Calculated properties

- amorphous Si₃N₄ with 4.3×10¹⁴ cm⁻² NH₂ and 4.3×10¹⁴ cm⁻² NH, reaction N-H* + Ta(NMe2)5 → N-Ta(NMe2)4* + HNMe2 (Ta(NMe2)5 = pentakis(dimethylamido)tantalum), lateral cell area: 1.16 nm²: HSE06-D3(BJ)//r2SCAN+rVV10 (remark: not checked against measurements; its edge-sharing tetrahedra may be unusually reactive; one patch of a glass that a learned potential made; the slab has a lower form) reaction energy (from the separated reactants to the adsorbed products) -1.32 eV, reaction energy (from the separated reactants to the separated products) -0.79 eV, reaction energy (from the separated reactants to the separated products, with the surface annealed) -0.96 eV, desorption energy of the gaseous product 0.53 eV
- reaction WO(Cp)* → W(Cp)* + O* on W(110): optB88-vdW//rev-vdW-DF2 (remark: this method puts whole depositions too far uphill) reaction energy (each species adsorbed separately) -0.13 eV
- LaF₃ (0001) surface, ligand transfer F* + SiCl4 → Cl* + SiFCl3, which hands Cl to a top La atom (originally bonded to 9 F; already with 1 Cl in place of as many F), lateral cell area of 1.33 nm²: RPBE//r2SCAN+rVV10 (remark: not checked against measurements; other bonds change too) reaction energy (from the separated reactants to the separated products) -0.32 eV, reaction energy (from the separated reactants to the adsorbed products, before desorption) -0.07 eV, desorption energy of the gaseous product -0.25 eV
- bare Mo(110) slab, reaction Mo-[C3H7Si]* + MoCl5 → Mo-MoCl4* + [C3H7Si]Cl at a full inhibitor layer of trichloro(propyl)silane (bound by Si(nPr)Cl3 → SiC3H7* + 3 Cl*; 2.0 per nm²), lateral cell area: 1.54 nm²: rev-vdW-DF2//r2SCAN+rVV10 (remark: not checked against measurements; other bonds change too) reaction energy (from the separated reactants to the separated products) 0.20 eV
- amorphous HfO2 with 6.7 OH per nm², reaction HfCl4 → HfCl3* + Cl* at a full inhibitor layer of trimethoxy(propyl)silane (bound by Si(nPr)(OMe)3 + H* → SiC5H13O2* + CH4O; 2.5 per nm²), less one molecule per cell,, 1.19 nm² cell: optB88-vdW//r2SCAN+rVV10 (remark: not checked against measurements; one patch of a glass that a learned potential made) reaction energy (from the separated reactants to the adsorbed products) -1.37 eV
- the reaction COOH* → CO* + OH* on Al/Co-terminated CoAl(110): rev-vdW-DF2 (remark: not checked against measurements) reaction energy (each species adsorbed separately) -1.29 eV
- CCHCC* → CCHC* + C* on Ir(211): rev-vdW-DF2 (remark: not checked against measurements) reaction energy (each species adsorbed separately) -0.36 eV
- bare Cu(111), reaction MoO2Cl* → MoO2* + Cl* (further dissociation; following MoO2Cl2 → MoO2Cl* + Cl*; the grafted Mo is bonded to three Cu of the surface), 0.88 nm² cell: RPBE//r2SCAN+rVV10 (remark: not checked against measurements) reaction energy 1.02 eV